Computed values

| compound | space group | case | functional | result |
|---|---|---|---|---|
| Bi<sub>2</sub>Sb<sub>4</sub>Te<sub>9</sub> | P-3m1 | biaxially strained by -4.5% in the (0001) plane | r2SCAN+D3(BJ) | cell volume per atom 32.0 A^3/atom |
| SnGe<sub>2</sub>SiO<sub>8</sub> | P3m1 | - | r2SCAN | hole effective mass (harmonic mean over directions) 2.696 m_e |
| L10 CoNi | P4/mmm | - | r2SCAN | cell volume per atom 10.6 A^3/atom |
| Sc<sub>2</sub>InGaO<sub>6</sub> | R3 | uniaxial strain ∥ [0001]: -2% | SevenNet-0 (machine-learned potential) | E(ε) − E(0) 2.493 meV/atom; tension-positive uniaxial stress -3.346 GPa |